At the r²SCAN level, a Ga atom (bonded to 4 O; to 5 O without the defect; 2.41 Å from the defect) at an O vacancy (charge 0; the missing O was bonded to 2 Ga and 2 Zn; nearest metals Ga at 1.4 Å, Zn at 1.6 Å, Zn at 2.3 Å, Ga at 2.4 Å and Zn at 3.5 Å) in am-InGaZnO4 (remark: not checked against measurements; a learned potential made the glass; with the core hole its sign may differ) shows an initial-state Ga 1s binding-energy shift (relative to its element's mean in the defect-free film) of 0.26 eV and an initial-state Ga 1s binding-energy shift (relative to the same atom without the defect) of 0.12 eV.